Task: estimate the DFT (PBEsol) result for Sr₂Fe₂OSe₂F₂ (I4/mmm) (opposite spins on successive (101) layers).
Answer: magnetization M 0.00 μB per atom

Task: estimate the DFT (PBEsol) result for HfZrNb₂Ga₂ (P4/mmm).
Answer: ΔE_f -0.45 eV/atom